Sr3Ga3Ge2NbO14 (space group #150) by r2SCAN meta-GGA => Fröhlich α (electrons) 3.48, conduction-band polaron binding energy 199 meV, electron polaron effective mass 2.1 m0, effective longitudinal optical phonon frequency 54 meV
AgGaSnSe4 (space group I-4) by r2SCAN+rVV10 and r2SCAN => Fröhlich α (electrons) 0.369, conduction-band polaron binding energy 8.3 meV, electron polaron effective mass 0.17 m0, hole–LO-phonon Fröhlich coupling αh 0.695, hole-polaron binding energy Eb 16 meV, hole-polaron mass m_pol 0.72 m0
Y2MgS4 (space group #36) by r2SCAN meta-GGA => Fröhlich α (electrons) 1.47, conduction-band polaron binding energy 61 meV, electron polaron effective mass 0.68 m0, hole–LO-phonon Fröhlich coupling αh 1.82, hole-polaron binding energy Eb 77 meV, hole-polaron mass m_pol 1.1 m0
praseodymium(III) formate (space group #160) by r2SCAN meta-GGA => Fröhlich α (electrons) 3.83, conduction-band polaron binding energy 205 meV, electron polaron effective mass 3.2 m0, hole–LO-phonon Fröhlich coupling αh 8.90, effective longitudinal optical phonon frequency 51 meV
RbHTeOF4 (space group #15) by r2SCAN meta-GGA => Fröhlich α (electrons) 7.23, effective longitudinal optical phonon frequency 36 meV
KHAs2O6 (space group #14) by r2SCAN meta-GGA => Fröhlich α (electrons) 2.50, conduction-band polaron binding energy 159 meV, electron polaron effective mass 0.90 m0, effective longitudinal optical phonon frequency 61 meV
Ba2SrSi6O12N2 (space group #147) by r2SCAN meta-GGA => Fröhlich α (electrons) 3.07, conduction-band polaron binding energy 154 meV, electron polaron effective mass 0.94 m0, hole–LO-phonon Fröhlich coupling αh 6.90, effective longitudinal optical phonon frequency 48 meV
aluminum orthoniobate (space group #12) by r2SCAN meta-GGA => Fröhlich α (electrons) 3.30, conduction-band polaron binding energy 313 meV, hole–LO-phonon Fröhlich coupling αh 6.26, effective longitudinal optical phonon frequency 91 meV